{"formula": "ZrCu2K2Te4", "sg": "C222", "xc": "HSE", "computed bandgap energy [eV]": 1.74}
{"formula": "Ba3RhO5", "sg": "P4/mbm", "xc": "HSE", "computed bandgap energy [eV]": 1.20}